Calculated properties

* (001)-oriented silicon with a chemisorbed hydrogen adlayer (2×1 reconstruction), reaction GeH3SiH3(g) + H* → GeH3* + SiH4(g) (exchange with a surface group; the molecule's Ge atom gives one of its own H atoms to the leaving group, and takes the surface's) at a surface Si atom, 2.36 nm² cell: RPBE//r2SCAN+rVV10 (remark: not checked against measurements) activation energy from the adsorbed state 1.28 eV, TS energy relative to isolated reactants 1.65 eV, E(TS) − E(adsorbed products) 1.61 eV, effective activation barrier E_eff (maximum height of any state above any preceding state, desorption included) 1.65 eV
* α-cristobalite SiO2(101) with 4.9 single silanols per nm², reaction O-H* + Si(OMe)4 + NH3 → O-Si(OMe)3* + MeOH + NH3 (first ligand exchange), 1.63 nm² cell: HSE06-D3(BJ)//r2SCAN+rVV10 with a ωB97M-V cluster correction (remark: r2SCAN+rVV10 missed its lab check on barriers; a lower path may exist) activation energy from the adsorbed state 0.70 eV, TS energy relative to isolated reactants -1.02 eV, E(TS) − E(adsorbed products) 0.74 eV, effective activation barrier E_eff (maximum height of any state above any preceding state, desorption included) 1.07 eV
* β-Si₃N₄(0001) with mixed NH₂ (6.0 per nm²) and NH (6.0 per nm²) termination, reaction N-SiH(NMe2)2* + NH2 → N-SiH(NH2)(NMe2)* + NMe2 (ligand's substitution by a radical; following N-H* + SiH(NMe2)3 → N-SiH(NMe2)2* + HNMe2; the grafted Si is bonded to one NH of the surface), 1.50 nm² cell: HSE06-D3(BJ)//r2SCAN+rVV10 (remark: not checked against measurements; a barrierless path may exist; an electron probably moves on adsorption; the surface has already gained unpaired spins) activation energy from the adsorbed state 0.45 eV
* H/Ge(001)-(2×1), H-covered everywhere but the reaction site, reaction F* + H* → HF(g) (recombinative desorption) at neighbouring atoms of two dimers in one row (Ge-F and Ge-H), 2.56 nm² cell: rev-vdW-DF2//r2SCAN+rVV10 (remark: r2SCAN+rVV10 missed its lab check on barriers) ΔE‡ 1.57 eV, reverse activation barrier measured from the adsorbed final state 0.28 eV, ΔE‡_overall, largest rise from any state to a subsequent one, desorption step included 1.59 eV